Calculated properties

Compound & Space group & Case & Method & Remark & Result \\
\hline
RaAgSF & P4/nmm & - & DFT (PBEsol) & doubtful & mean electronic relative permittivity 5.412; long-wavelength refractive index (mean over directions) 2.326 \\
ordered AlP0.2As0.4Sb0.4 & I-4m2 & - & DFT (PBEsol) & doubtful & mean electronic relative permittivity 10.66; long-wavelength refractive index (mean over directions) 3.265 \\
Cs2TaOCl5 & I4mm & - & DFT (PBEsol) & - & mean electronic relative permittivity 2.994; long-wavelength refractive index (mean over directions) 1.730; birefringence (extraordinary less ordinary index) -0.057 \\
CsKPdSi2 & P-6m2 & - & DFT (r2SCAN) & doubtful & mean electronic relative permittivity 7.937; long-wavelength refractive index (mean over directions) 2.817 \\
Zr3Pt4P4 & I-42m & - & r²SCAN+D3(BJ) & doubtful & mean electronic relative permittivity 16.29; long-wavelength refractive index (mean over directions) 4.036 \\
RbTlSc2Te4 & P-6m2 & - & DFT (PBEsol) & doubtful & mean electronic relative permittivity 10.48; long-wavelength refractive index (mean over directions) 3.237 \\
Ca4AsSe2Cl & I4/mmm & - & DFT (PBEsol) & doubtful & mean electronic relative permittivity 6.286; long-wavelength refractive index (mean over directions) 2.507 \\
higher manganese silicide Mn4Si7 & - & uniaxial [001] strain of -0.8% & DFT (PBEsol) & doubtful & mean electronic relative permittivity 26.04; long-wavelength refractive index (mean over directions) 5.103 \\
LiLa2AuO2Se2 & P-4m2 & - & DFT (PBEsol) & doubtful & mean electronic relative permittivity 7.998; long-wavelength refractive index (mean over directions) 2.828 \\
Cs2KInH4 & Cm & - & EV93 & - & mean electronic relative permittivity 3.703; long-wavelength refractive index (mean over directions) 1.924 \\
RbMgSb & P4/nmm & - & DFT (PBEsol) & doubtful & mean electronic relative permittivity 7.840; long-wavelength refractive index (mean over directions) 2.800 \\
CsAuO & Cmcm & - & N12 & - & mean electronic relative permittivity 3.336; long-wavelength refractive index (mean over directions) 1.827 \\
Cs4KCuO2Te & P4/mmm & - & DFT (PBEsol) & doubtful & mean electronic relative permittivity 3.780; long-wavelength refractive index (mean over directions) 1.944 \\
alpha-sodium monouranate & - & applied [010]–[100] shear of +4.5% & r²SCAN+D4 & - & mean electronic relative permittivity 3.581; long-wavelength refractive index (mean over directions) 1.892 \\
CaPb2Te2Se & Immm & - & AK13 & - & mean electronic relative permittivity 11.15; long-wavelength refractive index (mean over directions) 3.339 \\
MgHgCdS3 & P3m1 & at the lattice parameters of MgHgZnS3 & DFT (PBEsol) & doubtful & mean electronic relative permittivity 6.689; long-wavelength refractive index (mean over directions) 2.586 \\
ordered Ga0.5Al0.5P0.5As0.5 & Pmm2 & (100) in-plane biaxial strain of +2.25% & DFT (PBEsol) & doubtful & mean electronic relative permittivity 10.79; long-wavelength refractive index (mean over directions) 3.285 \\
Al4B2N4AsP & Cm & - & DFT (PBEsol) & doubtful & mean electronic relative permittivity 7.201; long-wavelength refractive index (mean over directions) 2.683 \\
B2Al2P3Sb & Cm & - & DFT (PBEsol) & doubtful & mean electronic relative permittivity 10.72; long-wavelength refractive index (mean over directions) 3.275 \\
CuBiO2 & P2_1/m & (001) in-plane biaxial strain of -2.25% & DFT (PBEsol) & doubtful & mean electronic relative permittivity 7.457; long-wavelength refractive index (mean over directions) 2.731 \\
Cd3Zn3S2Se4 & P3m1 & - & DFT (PBEsol) & doubtful & mean electronic relative permittivity 7.232; long-wavelength refractive index (mean over directions) 2.689 \\
MgCuAlTe3 & Cm & - & DFT (PBEsol) & doubtful & mean electronic relative permittivity 8.449; long-wavelength refractive index (mean over directions) 2.907 \\
KBaP & F-43m & - & AK13 & - & mean electronic relative permittivity 4.610; long-wavelength refractive index (mean over directions) 2.147; birefringence (extraordinary less ordinary index) 0.000 \\
Fr3CuAg2Bi2 & C2/m & - & DFT (PBEsol) & doubtful & mean electronic relative permittivity 9.026; long-wavelength refractive index (mean over directions) 3.004 \\